Calculated properties

- hexagonal Pt<sub>5</sub>W (P-62m), P = 3 GPa: EAM (force field) lowest optical phonon frequency at Γ (imaginary shown as negative) 56.94 cm^-1
- hexagonal AsCaCdH (P6<sub>3</sub>mc), +0.5% [11-20] uniaxial strain: DFT (PBEsol) atomic volume 19.6 Å³ per atom